Calculated properties

Formula	Symmetry	System	Method	Frequency below which heat is carried (50%) [cm-1]	Frequency below which heat is carried (90%) [cm-1]
RuIrF6	P312	at 300 K	r²SCAN	64	120
orthorhombic VBaO3Cl	Pnma	at 600 K	r²SCAN	140	557
Sr3TaAs3O	Pnma	at 300 K	r2SCAN+rVV10	37	87
polar lithium osmate	-	at 300 K	r²SCAN	74	163
tetragonal HfGeO4 (hafnium germanate)	I41/a	at 600 K	r²SCAN	76	319
cubic NbTaCu6Se8	F-43m	at 300 K	r²SCAN	26	56
monoclinic Sn2Cd2Sb3As	C2	at 300 K	r2SCAN+rVV10	24	69
trigonal Zn2KRbSb2	P-3m1	at 300 K	r2SCAN+rVV10	46	111
tetragonal Ca4P2Te	I-42d	at 300 K	r2SCAN+rVV10	52	185
calciotantite (Ta4CaO11)	-	at 300 K	r²SCAN	56	261
SrY2Si3O10	P-1	at 600 K	r²SCAN	64	250
rhombohedral Al2NiGeO6	R3	at 300 K	r2SCAN+U	97	193
triclinic BaBi6O20P4	P-1	at 300 K	r²SCAN	40	305
beta-strontium aluminate	P63	at 600 K	r²SCAN	107	600
Zn2TeSe	P-4m2	at 300 K	r2SCAN+rVV10	39	88
ZrCuSiAs-type ZnLaAsO	-	at 600 K	r²SCAN	62	340